## Ni5Pt4 (I4/mmm)
GGA-PBEsol results
atomic volume: 12.6 Å³ per atom

## ordered InP0.25As0.25Sb0.5 (C2)
SCAN results
remark: doubtful: it includes the strain energy of another functional's geometry
energy per atom referenced to the I-42m atomic arrangement: -18.67 meV atom⁻¹